Formula  System  Method  Remark  in-plane surface stress τ in the direction of the 5.92 Å cell vector (positive in tension) [N/m]  Surface stress f_⊥ (perpendicular to the 5.92 Å cell edge, positive for tension) [N/m]  Absolute shear surface stress along the 5.92 Å lattice vector [N/m]
cubic MgO (100) slab model (rock salt, Fm-3m, 8 cation layers, no substrate)  2 adsorbed HCl per face in a 2×2 cell (35 Å²)  r2SCAN+rVV10  not checked against measurements  0.88  1.18  0.08